First-principles data

Compound & Case & Theory & Remark & q (E_VBM ≤ E_F ≤ E_CBM, Si0.75Ge0.25) [e] \\
\hline
Si dangling bond (backed by two Ge and one Si) with P in place of the Si near the interface of HfO2/SiO2 on Si0.75Ge0.25(001) strained to Si & 0.6 Å into the Si0.75Ge0.25 from interface 4, the lower (001) face of Si0.75Ge0.25 against SiO2 & r2SCAN & one site in one model; shallow levels aren't counted & 0.00 \\
Si0.75Ge0.25(001)/SiO2 interface with Si0.75Ge0.25 pseudomorphically strained to Si & Si dangling bond (backed by two Si and one Ge, a model of the Pb1 centre) with added OH near the interface, 1.0 Å into the Si0.75Ge0.25 from interface 1 & HSE06 & one site in one model; shallow levels aren't counted; a lower structure may be missing & 0.00 \\